DFT results

PBEsol run on hexagonal Zn4Ga2O7 (P63/mmc) finished: mean electron mass = 0.18 electron masses
PBEsol run on triclinic Sn3Ge3Si6N16 (P1), -0.75% (010) biaxial strain finished: mean electron mass = 0.34 electron masses
rSCAN run on tetragonal ordered Hf0.5Ti0.5O2 (I-4m2) finished: mean electron mass = 0.87 electron masses
revPBE run on gamma-trisilicon tetranitride finished: mean electron mass = 0.38 electron masses [measured: Si3N4 (amorphous): electron mass 0.5 m_e (film, approximate value)]
mBJ run on orthorhombic Pb4SnS5 (Immm) (remark: doubtful) finished: mean electron mass = 0.21 electron masses
PW91 run on wurtzite SnC (P63mc), +1.5% biaxial strain in the (0001) plane, other dimensions held finished: mean electron mass = 0.06 electron masses
LDA run on orthorhombic Pb2ZrTiO6 (lead zirconate titanate 50/50) (Pmm2), -1.5% (100) biaxial strain finished: mean electron mass = 0.30 electron masses
GFN1-xTB (tight binding) run on trigonal SnSi5C6 (P3m1) finished: mean electron mass = 0.83 electron masses